Computed values

formula & space group & case & functional & remark & result \\
\hline
OH⁻ formation from HfCl(OH)$_3$ by gas-phase DEA with loss of neutral HfCl(OH)$_2$ & - & - & B2GP-PLYP-D3(BJ)//ωB97X-D3(BJ) & not checked against measurements & thermochemical threshold energy at 0 K 3.98 eV \\
near-interface V_O, a-Al$_2$O$_3$ on bixbyite In$_2$O$_3$(001) & - & 3-coordinated site (all Al) in amorphous Al$_2$O$_3$, 1.9 Å away from interface 1 & HSE06 hybrid DFT & one site in one model; shallow levels aren't counted; includes a wider rearrangement of the stack; a lower structure may be missing & stable charge across the gap of bixbyite In2O3 2 e \\
amorphous multicomponent oxide with In, Ga and Zn cations in a mole ratio of 3:1:2 & - & mean spectrum of 8 random O atoms, pristine, quenched model 3, 1 eV broadening, energies calibrated against the measured ZnO peak & r2SCAN with half a core hole & such values missed their lab check; a learned potential made the glass & onset of the O K-edge absorption (where the cross-section reaches 0.25 Mb) 531.74 eV; centroid of the O K-edge absorption (over 528 to 548 eV) 538.67 eV; peak energy of the O K-edge absorption (1st of 2 peaks) 533.8 eV; peak energy of the O K-edge absorption (2nd of 2 peaks) 538.0 eV \\
amorphous Al2O3 with 7.2 F per nm² & - & surface Al atom (bonded to F and 3 O; 1.6 Å below the adsorbate-free surface's top heavy atom) beside intact adsorbed aniline, coverage 0.90 per nm² & r2SCAN on r2SCAN+rVV10 geometries & one small patch, and a learned potential made the glass; the surface is metastable, as it has a lower form; a bond of the surface opens & Bader charge of Al (ground state) 2.49 e; Bader charge of Al (with the core hole, counting its charge) 2.95 e \\
C$_2$H$_4$_ad → CH$_2$CH_ad + H_ad on the (010) facet of ScSi terminated by both Sc and Si (axis lengths c < a < b) & - & - & harmonic transition-state theory on RPBE//rev-vdW-DF2 & - & log10 of the forward rate constant in s⁻¹ (200 °C) 4.0; log10 of the forward rate constant in s⁻¹ (300 °C) 5.6; log10 of the forward rate constant in s⁻¹ (400 °C) 6.7; log10 of the backward rate constant in s⁻¹ (300 °C, per site at unit coverages) 5.4; log10 of the reaction probability per collision from the gas (300 °C) -7.5 \\
substitutional nitrogen at the O site in the 180° polarization domain wall lying on (100) in Pca2_1 Hf$_{0.5}$Zr$_{0.5}$O$_2$ & - & tetragonal displacement pattern kept, polar layers unshifted, cations ordered on alternate (001) planes, -1 charge state, defect at (x, y, z) = (0.25, 0.25, 0.25) of the nonpolar parent cell, 4-fold O site, areal defect density 1/(51 Å²) on the wall & r2SCAN on r2SCAN+rVV10 geometries & not checked against measurements; uncorrected for its images' field, which can attract the wall & size of its energy difference between the two domains 0.015 eV \\
a single Ru adatom on one layer of pseudomorphic Ni on Ru(0001) & - & - & RPBE & not checked against measurements; the adatom is metastable, as it's lower once it enters or rearranges the surface; it may sink or react before it hops; it's partly embedded in the top layer; the added element's arrangement is assumed & hopping diffusion barrier in the easiest direction 0.284 eV; barrier for exchange with a surface atom 0.138 eV \\
gas-phase DEA reaction WO$_2$Cl$_2$ + e⁻ → WOCl$_2$ + O⁻ & - & - & r2SCAN-D4//ωB97X-D3(BJ) & not checked against measurements; a ground state's spin is unsure & thermochemical threshold energy at 0 K 5.84 eV \\
gaseous IrMe3 & - & name: trimethyliridium & ωB97M-V//ωB97X-D3(BJ) & - & Ir 5d share of the orbital emptied by vertical ionization 83 %; Ir 6s share of the orbital emptied by vertical ionization 10 %; root-mean-square radius of the orbital emptied by vertical ionization 1.3 Å \\
amorphous multicomponent oxide with In, Ga and Zn cations in a mole ratio of 1:1:2 & - & O atom (bonded to 1 Ga and 2 Zn; 3.70 Å from the defect) at an O vacancy holding two H (charge +2; as one H on metal and a hydroxyl; the missing O was bonded to 1 In, 1 Ga and 2 Zn; nearest metals In at 2.0 Å, Zn at 2.2 Å, Zn at 2.4 Å, Ga at 2.6 Å and Zn at 3.5 Å) & r2SCAN meta-GGA & not checked against measurements; a learned potential made the glass; includes a lasting rearrangement of the glass; without the cell's charged background, about 0.2 eV higher per unit of positive charge; with the core hole its sign may differ & initial-state O 1s binding-energy shift (relative to its element's mean in the defect-free film) 0.25 eV; initial-state O 1s binding-energy shift (relative to the same atom without the defect) 0.20 eV \\
TiF$_4$ adsorbed on Al-terminated γ-TiAl(110) & - & - & rev-vdW-DF2 & - & shortest bond from adsorbate Ti to surface Ti 2.66 Å; shortest bond from adsorbate Ti to surface Al 2.83 Å; shortest bond from adsorbate F to surface Al 1.86 Å; Ti-F bond length within the adsorbate 2.00 Å \\
anatase TiO$_2$ co-doped with 1 Ba and 2 Ta on Ti sites per 16 formula units & - & lowest-energy configuration in the search, zero-stress geometry, symmetry P1, a ≤ b along the parent anatase axes, single-domain crystal at constant strain, 0 K & DFT (PBEsol) & the same calculation in r2SCAN+rVV10 missed its lab check; the cell is polar, so this may be a frozen ferroelectric's response & mean static permittivity 37.8; static permittivity along a 40.5; static permittivity along b 50.0; static permittivity along c 22.9 \\
O_S point defect in suspended monolayer 2H-MoS$_2$ & - & - & rev-vdW-DF2 & not checked against measurements & formation energy when neutral (from O2 gas and α-S) -1.36 eV \\
m-zirconium oxide & - & substitutional nitrogen on the oxygen site next to hydrogen in an interstitial position ($\mathrm{N_{O}}$–$\mathrm{H_{i}}$), charge +1, spin 1/2, on the O site with 3 Zr at a mean 2.09 Å, about C1 symmetry, nucleus: O with 3 Zr at 2.06 to 2.16 Å, 2.64 Å from the atom with the most spin & HSE06 hybrid DFT & this charge is never the stable one & isotropic ¹⁷O hyperfine coupling a -21.0 MHz; axial ¹⁷O hyperfine coupling b (A∥ = a + 2b) -13.9 MHz; quadrupole coupling eQVzz/h of ¹⁷O -1.01 MHz; field-gradient asymmetry η 0.84; net spin on the atom (in its Voronoi cell) 0.082 electrons; net s spin on the atom (in its PAW sphere) 0.003 electrons \\
SiGe (space group F-43m) doped with In to 1.5×10²¹ cm⁻³ (6.25% substitution of Ge) & - & ordered alloy phase, periodic dopants in the neutral charge state, undoped r2SCAN lattice vectors, spin-orbit effects omitted & r2SCAN meta-GGA & the same calculation in HSE06 missed its lab check & theoretical change in the band gap on doping (between the host-like band edges) -0.147 eV \\
La2InGe2 & P4/mbm & r2SCAN structure & DFT (PBEsol) & - & product ρλ of resistivity and mean free path (constant mean free path, along a) 31.3 ×10⁻¹⁶ Ω m²; product ρλ of resistivity and mean free path (constant mean free path, along c) 15.2 ×10⁻¹⁶ Ω m²; product ρλ of resistivity and mean free path (constant mean free path, from the conductivity's mean over directions) 23.2 ×10⁻¹⁶ Ω m² \\
clean Cu(111) & - & reaction Ru(dmbd)(CO)3 → Ru(CO)3* + dmbd* (Ru(dmbd)(CO)3 = tricarbonyl(2,3-dimethylbutadiene)ruthenium) at a full inhibitor layer of 3-hexyne (bound by hexyne → C6H9* + ½ H2; 2.7 per nm²), less one molecule per cell,, A = 1.48 nm², P = 10 Pa & transition-state theory on rev-vdW-DF2//r2SCAN+rVV10 & not checked against measurements; a by-product's leaving isn't counted; an unconfirmed saddle; the inhibitors move aside, over an unknown barrier; the product can fall back, so it assumes a further step that takes 1 s; with estimated vibrations & log10 of the net rate per site in s⁻¹, ignoring competing reactions (150 °C) -12.9; log10 of the net rate per site in s⁻¹, ignoring competing reactions (250 °C) -11.1; log10 of the net rate per site in s⁻¹, ignoring competing reactions (350 °C) -10.3 \\
amorphous multicomponent oxide with In, Ga and Zn cations in a mole ratio of 1:3:2 & - & Zn atom (neighbours O at 1.92, 1.95, 1.98 and 1.99 Å; nearest metal Ga at 2.86 Å; 4.09 Å from the defect) at an O vacancy holding one H (charge 0; as H on metal; the missing O was bonded to 3 Ga; nearest metals Ga at 1.7 Å, Ga at 2.0 Å, Ga at 2.1 Å, Ga at 3.4 Å and Ga at 3.6 Å) & LAK on r2SCAN geometries & not checked against measurements; a learned potential made the glass; the isotropic part lacks core polarization; this form is never the stable one in HSE06 & isotropic ⁶⁷Zn hyperfine coupling 13.7 MHz; principal ⁶⁷Zn hyperfine value (smallest in size) 12.9 MHz; principal ⁶⁷Zn hyperfine value (middle in size) 13.1 MHz; principal ⁶⁷Zn hyperfine value (largest in size) 15.0 MHz \\
α-cristobalite SiO2(101) with 4.9 NH2 per nm² & - & band of the symmetric C-H stretch of CH3 bonded to C (3 modes per cell) at the reacting site after the step N-H* + Hf(NEtMe)4 → N-Hf(NEtMe)3* + HNEtMe, 1.6 nm² cell & r2SCAN+rVV10 & not checked against measurements; one of several forms of this termination; the product may have lower forms & infrared intensity (per cell, field normal to the surface) 1.2 km/mol \\
polar Pca2₁ Hf$_{0.5}$Zr$_{0.5}$O$_2$ containing La on 18.8% of cation sites together with compensating O-site vacancies on 4.69% of O sites & - & σ = 0, single SQS configuration, Hf$_{13}$Zr$_{13}$La$_6$O$_{61}$ & DFT-LDA & not checked against measurements & mean optical permittivity 5.19 \\
GeO$_2$ etching by aqueous HF$_2$⁻ plus NH$_4$⁺ (cluster Ge(OH)$_3$-OGe(OH)$_3$, Ge-O bond broken) & - & 3 more waters included explicitly, 1 mol dm⁻³ etchant with its components already associated, proceeds associatively & ωB97M-V/C-PCM//B3LYP-D4 & this method missed its lab check & Gibbs energy of the reactant complex relative to the separated reactants (25 °C) 21.0 kJ/mol; Gibbs energy of the first transition state relative to the separated reactants (Ge-F forms, 25 °C) 14.8 kJ/mol; Gibbs energy of the first intermediate relative to the separated reactants (adduct, 25 °C) -4.1 kJ/mol; Gibbs energy of the second intermediate relative to the separated reactants (adduct, 25 °C) 0.6 kJ/mol; Gibbs energy of the third transition state relative to the separated reactants (Ge-O breaks, 25 °C) 13.1 kJ/mol; Gibbs energy of the product complex relative to the separated reactants (25 °C) 16.9 kJ/mol \\
(0001) surface of LaF$_3$ & - & ligand transfer F* + Hacac → acac* + HF, which hands acac to a top La atom (originally bonded to 9 F), simulation cell with a 1.33 nm² cross-section parallel to the surface & r2SCAN+rVV10 & this method missed its lab check on barriers; a higher saddle may lie on the way; a lower path may exist; other bonds change too; the product has a lower form & overall barrier (largest rise from any state to a later one, desorption included) 1.71 eV \\
amorphous HfO2 between Ru(0001) electrodes & - & O atom (bonded to 3 Hf at 2.02 to 2.15 Å; 1.6 Å from the defect's centre; 3.1 Å into the amorphous HfO2 from the electrode's outer plane) at an O vacancy (2.2 Å into the amorphous HfO2 from the electrode's outer plane) in a stack & r2SCAN ΔSCF & atoms' shifts narrowly missed their lab check; one small model of the interface; the stack has a lower, rebuilt form; includes a wider rearrangement of the stack; the oxide's binding energies are probably too high & core-level O 1s binding energy (from the Fermi level, calibrated to one measured line) 530.35 eV \\
gas-phase ion-pair formation e⁻ + Si(NH2)(OMe)2 → Si(OMe)2⁺ + NH2⁻ + e⁻ & - & - & CCSD(T)//ωB97X-D3(BJ) & not checked against measurements & thermochemical threshold energy at 0 K 10.29 eV \\